Simulation summary

r²SCAN gives DyGa3 (P6_3/mmc) a states at the Fermi level of 0.21 per eV per atom.

r²SCAN predicts that PrOs4B4 (P4_2/n) has a states at the Fermi level of 0.70 per eV per atom.